{"formula": "Mg1 P4 Si2 Sr1", "sg": "I4̄", "xc": "r²SCAN", "formation energy per atom [eV atom⁻¹]": -0.60}